[r2SCAN] trigonal BaGaIrO6(11-20) surface [#149], 7.8 Å film: average nearest-neighbor distance = 1.904 Å, slab thickness d between the centres of the outermost atoms = 8.067 Å, minimum nearest-neighbour distance = 1.687 Å